{"formula": "InGa2Sb2As", "sg": "No. 44", "xc": "DFT (PBE)", "ΔHf [eV per atom]": -0.2}